First-principles data

rutile germanium oxide (P42/mnm, no. 136) (biaxially strained by +1.5% in the (110) plane) was studied in rigid-ion Morse (force field), where its min. optical phonon freq. at Γ (imag. as negative) equals 203.0 cm-1.
Within DFT-PBE, BaSrHfSnO6 (Pmmm, no. 47) is found to have a min. optical phonon freq. at Γ (imag. as negative) of -67.84 cm-1, an average ε∞ of 4.404 and a directionally averaged long-wavelength refractive index of 2.099.
Within PET-OMAD-S (machine-learned potential), ScBN2 (Cm, no. 8) is found to have a min. optical phonon freq. at Γ (imag. as negative) of -387.1 cm-1.
ReTeMoO9 (Amm2, no. 38) was studied in SevenNet-l3i5 (machine-learned potential), where its min. optical phonon freq. at Γ (imag. as negative) equals -235.0 cm-1.
Within DFT-PBE, Cu2O (Pn-3m) (+6.75% shear strain between [001] and [110]) is found to have a min. optical phonon freq. at Γ (imag. as negative) of 68.77 cm-1.
ilmenite LN was studied in DFT-PBEsol, where its min. optical phonon freq. at Γ (imag. as negative) equals 168.4 cm-1.
MoPt (P-6m2, no. 187) (biaxially strained by -3% in the (0001) plane) was studied in MEAM (force field), where its min. optical phonon freq. at Γ (imag. as negative) equals 80.07 cm-1.
Within MACE-MPA-0 (machine-learned potential), CoCuAl2 (P2/m, no. 10) is found to have a min. optical phonon freq. at Γ (imag. as negative) of 106.3 cm-1.
Na6SbBi (P-6m2) (+2% uniaxial strain along [0001]) was studied in PET-MAD-S 1.6 (machine-learned potential), where its min. optical phonon freq. at Γ (imag. as negative) equals 48.21 cm-1.
Al2GaSb2As (P3m1) was studied in PET-OMat-S (machine-learned potential), where its min. optical phonon freq. at Γ (imag. as negative) equals 44.71 cm-1.
Pt2Si3 (P63/mmc, no. 194) was studied in DFT-PBE, where its min. optical phonon freq. at Γ (imag. as negative) equals -27.22 cm-1.
Within PET-MAD-S 1.6+D3(BJ) (machine-learned potential), NaLiZrMoO6 (R3, no. 146) is found to have a min. optical phonon freq. at Γ (imag. as negative) of 130.1 cm-1.
Within DFT-PBEsol, scandium oxysulphide (Sc2O2S) (P63/mmc, no. 194) (uniaxially strained by +0.5% along [1-100]) is found to have a min. optical phonon freq. at Γ (imag. as negative) of 99.22 cm-1, an average ε∞ of 6.463 and a directionally averaged long-wavelength refractive index of 2.542.
Within MACE-MPA-0 (machine-learned potential), HfW2N3 (P-3m1, no. 164) (remark: doubtful: it relaxed to a cell whose proportions differ from the given one's by over 8%) is found to have a min. optical phonon freq. at Γ (imag. as negative) of 58.83 cm-1.
WCrO6 (Pm, no. 6) was studied in PBE+D3(BJ), where its min. optical phonon freq. at Γ (imag. as negative) equals 49.88 cm-1.
Within SevenNet-0 (machine-learned potential), LiRuN (P63mc, no. 186) (biaxially strained by +1.6% in the (0001) plane) is found to have a min. optical phonon freq. at Γ (imag. as negative) of 33.59 cm-1.
Within DFT (LDA), ordered NaMg0.5Zn0.5 (P63/mmc, no. 194) is found to have a min. optical phonon freq. at Γ (imag. as negative) of 56.21 cm-1.
Si5Ge3 (P-43m) (at 0.5 GPa) was studied in DFT-PBEsol, where its min. optical phonon freq. at Γ (imag. as negative) equals 89.54 cm-1.
Within MACE-MPA-0+D3(BJ) (machine-learned potential), gadolinium(III) oxide (Gd2O3) (P-3m1, no. 164) (lattice parameters set to La2O3 values) is found to have a min. optical phonon freq. at Γ (imag. as negative) of 34.25 cm-1.
Ga2S2Te (I41md, no. 109) was studied in DFT-PBEsol, where its min. optical phonon freq. at Γ (imag. as negative) equals 47.20 cm-1, its average ε∞ equals 6.833, its directionally averaged long-wavelength refractive index equals 2.614 and its birefringence Δn (ne − no) equals -0.088.
Within SevenNet-0+D3(BJ) (machine-learned potential), Y2ScInN4 (R3m, no. 160) is found to have a min. optical phonon freq. at Γ (imag. as negative) of 90.28 cm-1.
Within PET-OMat-S (machine-learned potential), a freestanding sheet of ScBCO is found to have a min. optical phonon freq. at Γ (imag. as negative) of -281.7 cm-1.
Within DFT-PBE, CaSnO2 (R3m, no. 160) is found to have a min. optical phonon freq. at Γ (imag. as negative) of 127.3 cm-1 and an average ε∞ of 6.159.
SnSi4Ge5 (I-4m2) was studied in PET-OMAD-S (machine-learned potential), where its min. optical phonon freq. at Γ (imag. as negative) equals 46.22 cm-1.